First-principles data

When NbMnRuSi (F-43m, cubic) is calculated with HSE06 hybrid DFT, the theoretical direct band gap is 0.87 eV, the theoretical E_g (with SOC) is 0.30 eV and the theoretical smallest same-k valence-to-conduction gap with SOC is 0.81 eV.